Calculated properties

Calculations on InNbS4 (R-3m) with LDA yield a lowest Γ-point phonon frequency excluding acoustic modes (imaginary reported as negative) of -29.22 cm^-1.
With PBEsol, we obtain for gallium(III) phosphide (+4.5% shear, axes [110] and [001]) a lowest Γ-point phonon frequency excluding acoustic modes (imaginary reported as negative) of 348.4 cm^-1.
Experimentally, unstrained ZrO2 (phase not stated) has an electronic permittivity of 4.8 (from refractive index squared) and a refractive index of 2.16 (at 589.3 nm, average over directions). Calculations on polar orthorhombic zirconium oxide ((100) plane strained biaxially by +1%) with PBE yield a lowest Γ-point phonon frequency excluding acoustic modes (imaginary reported as negative) of 114.2 cm^-1, an average high-frequency dielectric constant of 5.470 and a zero-frequency electronic refractive index (directional average) of 2.339.
Calculations on orthorhombic GeSi2 (Imm2, No. 44) ((001) plane strained biaxially by +0.8%) with GFN1-xTB (tight binding) yield a lowest Γ-point phonon frequency excluding acoustic modes (imaginary reported as negative) of 87.43 cm^-1.
With PBEsol, we obtain for tetragonal Ba2InAsO6 (P4/mmm, No. 123) a lowest Γ-point phonon frequency excluding acoustic modes (imaginary reported as negative) of -327.7 cm^-1.
Calculations on SC16 gallium(III) arsenide (pressurized to 4 GPa) with GFN1-xTB (tight binding) yield a lowest Γ-point phonon frequency excluding acoustic modes (imaginary reported as negative) of 56.98 cm^-1.
Calculations on defect chalcopyrite CdAl2Te4 (I-4) with PBE yield a lowest Γ-point phonon frequency excluding acoustic modes (imaginary reported as negative) of 50.92 cm^-1, an average high-frequency dielectric constant of 7.987 and a zero-frequency electronic refractive index (directional average) of 2.826.
With PET-OMAD-S (machine-learned potential), we obtain for tetragonal GaAl2 (I4/mmm, No. 139) (pressurized to 7.5 GPa) a lowest Γ-point phonon frequency excluding acoustic modes (imaginary reported as negative) of 104.0 cm^-1.